With LAK on r2SCAN geometries, we obtain for an O atom (bonded to 1 In and 3 Zn; 3.27 Å from the defect) at an O vacancy (charge +2; the missing O was bonded to 1 In and 3 Zn; nearest metals Zn at 2.2 Å, In at 2.3 Å, Zn at 2.3 Å, Zn at 2.9 Å and Zn at 3.7 Å) in amorphous In-Ga-Zn oxide (In:Ga:Zn = 5:1:6) (remark: such values missed their lab check; a learned potential made the glass; includes a lasting rearrangement of the glass) a quadrupole coupling C_Q of ¹⁷O of -2.20 MHz.